In-Zn-O in the amorphous phase (In:Zn at. ratio 1:2), O atom (neighbours Zn at 1.89 Å (which has 4 O), Zn at 1.90 Å (4 O), In at 2.19 Å (5 O); 3.12 Å from the defect) at an O vacancy (charge 0; the missing O was bonded to 2 In and 2 Zn; nearest metals Zn at 1.5 Å, Zn at 1.6 Å, In at 2.3 Å, In at 2.6 Å and Zn at 2.9 Å), 1 eV line broadening, absolute energy scale set by the measured peak of ZnO / LAK with a full core hole on r2SCAN geometries (remark: such values missed their lab check; a learned potential made the glass) / O K-edge absorption threshold (taken at a cross-section of 0.25 Mb): 531.14 eV / centre of gravity of the oxygen K-edge X-ray absorption spectrum over 528–548 eV: 538.32 eV / photon energy of the 1st of 3 absorption maxima at the oxygen K edge: 532.8 eV / hν at the 2nd of 3 O K-edge absorption maxima: 537.8 eV / O K-edge absorption peak energy (3rd of 3 peaks): 543.2 eV
amorphous In-Ga-Zn oxide (In:Ga:Zn = 5:1:6), O atom (of a hydroxyl; neighbours Zn at 2.01 Å (which has 4 O), Zn at 2.08 Å (4 O), Zn at 2.14 Å (5 O); H at 0.974 Å; 0.97 Å from the defect) at interstitial H (charge +1; as a hydroxyl; nearest metals Zn at 2.5 Å, Zn at 2.5 Å, Zn at 2.5 Å, Zn at 2.6 Å and Zn at 2.8 Å), 1 eV broadening, energy scale calibrated to ZnO's measured peak / LAK with a full core hole on r2SCAN geometries (remark: such values missed their lab check; a learned potential made the glass; includes a lasting rearrangement of the glass) / O K-edge absorption threshold (taken at a cross-section of 0.25 Mb): 533.83 eV / centre of gravity of the oxygen K-edge X-ray absorption spectrum over 528–548 eV: 539.00 eV / O K-edge absorption peak energy (single peak): 537.0 eV
amorphous InGaZnO4 (cooled at 3 K/ps), O atom (neighbours Ga at 1.90 Å (which has 4 O), Ga at 1.92 Å (4 O), Zn at 1.98 Å (4 O), In at 2.39 Å (6 O)), defect-free, quenched sample 8, 1 eV broadening, energy scale calibrated to ZnO's measured peak / r2SCAN with a full core hole (remark: such values missed their lab check; a learned potential made the glass) / O K-edge absorption threshold (taken at a cross-section of 0.25 Mb): 533.14 eV / centre of gravity of the oxygen K-edge X-ray absorption spectrum over 528–548 eV: 538.54 eV / photon energy of the 1st of 2 absorption maxima at the oxygen K edge: 535.0 eV / hν at the 2nd of 2 O K-edge absorption maxima: 538.3 eV
In-Ga-O in the amorphous phase (In:Ga at. ratio 1:2), O atom (neighbours Ga at 1.85 Å (which has 4 O), Ga at 1.90 Å (3 O), Ga at 1.93 Å (4 O); 2.2 Å from the defect) at an O vacancy (charge 0; the missing O was bonded to 4 Ga; nearest metals Ga at 1.8 Å, Ga at 2.1 Å, Ga at 2.3 Å, Ga at 2.3 Å and Ga at 3.2 Å), 1 eV line broadening, absolute energy scale set by the measured peak of ZnO / LAK with a full core hole on r2SCAN geometries (remark: such values missed their lab check; a learned potential made the glass) / O K-edge absorption threshold (taken at a cross-section of 0.25 Mb): 532.68 eV / centre of gravity of the oxygen K-edge X-ray absorption spectrum over 528–548 eV: 538.66 eV / photon energy of the 1st of 2 absorption maxima at the oxygen K edge: 534.6 eV / hν at the 2nd of 2 O K-edge absorption maxima: 541.8 eV